Computed values

gaseous H2CS, name: thioformaldehyde / G0W0@ωB97X-D3(BJ)//ωB97X-D3(BJ) (remark: not checked against measurements) / ionisation energy of occupied level 6, counted from the highest, degenerate levels grouped: 25.2 eV